ωB97M-V/SMD//B3LYP-D4 run on fifth transition state in the aqueous cleavage of the Si-N bond of SiH(NH2)2-NHSiH3 (a cluster model of hydrogen-rich nitride or polysilazane) by acid hydrolysis with H3O⁺, 3 further explicit waters, etchant at 1 mol/L, associative path; at this point: 3 H transfers finished: Si-N Wiberg bond order (bond to the leaving group) = 0.57, intrinsic atomic orbital charge on the central Si = 1.50 e, intrinsic atomic orbital charge on the leaving N = -1.12 e
hybrid DFT (HSE06) run on dangling bond on a Si atom back-bonded to three O atoms near the interface between nitrided SiO2 and Si(001), within non-crystalline SiO2, 5.9 Å from interface no. 1 (remark: one site in one model) finished: net spin moment (charge state 0) = 1 μB, length of the Si atom's shortest bond, to O (charge state 0) = 1.635 Å, intrinsic atomic orbital (IAO) charge of the Si atom (charge state 0) = 1.37 e, largest Hirshfeld spin of one atom, on Si (charge state 0) = 0.62 μB
rev-vdW-DF2 run on the reaction NH3* → NH2* + H* on Ru(0001) precovered with 2.0 tmm per nm², 1.02 nm² cell, tmm: trimethylenemethane (remark: this method missed its lab check on clean surfaces' barriers; any barrier to entering the layer is left out) finished: energy of the transition state relative to the gas-phase reactant = 0.22 eV
PBE0-D3(BJ)//ωB97X-D3(BJ) run on gas-phase ion-pair formation e⁻ + Si(nPr)(OMe)2 → Si(OMe)2⁺ + nPr⁻ + e⁻ (remark: not checked against measurements) finished: thermochemical threshold energy at 0 K = 10.25 eV